- WO3 (amorphous), one He atom, diffusion bottleneck in a single cell, its center 3.65 Å from the closest atom of the guest-free glass, closest contact d(He–O) = 3.64 Å: r2SCAN+rVV10 (remark: not checked against measurements; a learned potential made the glass; its cells are open ones, with large voids; counted from a lower form of the glass; the top is approximate, as no saddle converged) diffusion barrier (highest point on the lowest-barrier path through the glass, relative to the lowest-energy site) 0.00 eV
- ZrO2 with the monoclinic P21/c structure and dual cation substitution by Ca (6.25%) and Nb (12.5%), relaxed lattice parameters and positions (zero stress), one Zr26Nb4Ca2O64 SQS, no configurational averaging: HSE06 (remark: not checked against measurements) one third of the trace of the optical dielectric tensor 4.58
- α-cristobalite SiO2(101) with a single-silanol density of 4.9 nm⁻², band of the antisymmetric C-H stretch of CH3 bonded to Si (4 modes per cell) at the reacting site after the step O-H* + SiMe3(NC4H8) → O-SiMe2(NC4H8)* + CH4, lateral cell size 1.6 nm²: r2SCAN+rVV10 (remark: the product may have lower forms) ⟨d⟩ of the stretching bonds 1.094 Å, Cartesian spring constant between the bonded atoms along the internuclear axis 30.2 eV/Å²
- SiH3(NEt2) adsorbed on Si(111), with one H on each top Si atom, coverage 0.87 per nm², intact: r2SCAN+rVV10 (remark: not checked against measurements) adsorption energy E_ads (negative = exothermic) -0.36 eV
- bare TiN(100), band of the Ti-Cl stretch of Cl bonded to Ti (one mode per cell) at the reacting site after the step HfCl4 → HfCl3* + Cl*, 1.2 nm² cell: rev-vdW-DF2 (remark: the product may have lower forms) ⟨d⟩ of the stretching bonds 2.358 Å
- (0001) surface of α-Al2O3, hydroxylated with 15.3 bridging OH per nm², reaction O-H* + Sn(OMe)4 → O-Sn(OMe)3* + MeOH (first ligand exchange), periodic cell with a 1.37 nm² cross section: HSE06-D3(BJ)//r2SCAN+rVV10 (remark: r2SCAN+rVV10 missed its lab check on barriers) E_act (adsorbed reactants → TS) 0.35 eV, E_TS relative to the separated reactants -1.73 eV, activation barrier for the reverse reaction, starting from the adsorbed products 0.32 eV
- 4H-SiC (P63mc), Ga_Si-B_C, 4H polytype, charge -1, spin 1/2, on the hexagonal site of Si and the quasi-cubic site of C, about Cs symmetry, nucleus: Si with 3 C at 1.89 to 1.90 Å and 1 B at 1.91 Å, 1.91 Å from the atom with the most spin: r2SCAN on HSE06 geometries ∫(ρ↑ − ρ↓) dV over the atom's Voronoi cell 0.009 electrons
- vapor-phase conversion of PtF6 and SiH2Cl2 into PtHF5 and SiHCl2F by exchange of ligands: ωB97X-D3(BJ) (remark: a species has a lower, rearranged form) d(Pt–H) of the new bond in the first product 1.54 Å, Mayer bond index for the Pt-H bond formed in the first product 0.87, Hirshfeld charge of Pt in the first product 0.90 e